With HSE03, we obtain for Al5PAs4 (space group Imm2) a calculated band gap of 1.93 eV. Calculations on ordered Mg4Ag3Al0.5Ga0.5 (space group #139) with HISS yield a calculated band gap of 0.00 eV. Calculations on Al1 Au1 O1 Se1 (space group #129) with DFT-HSE06 yield a calculated band gap of 0.00 eV. Calculations on Be1 Br6 Ge1 K1 Na1 (space group #146) (constrained to the KNaBeGeCl6 lattice) with DFT-HSE06 yield a calculated band gap of 4.45 eV.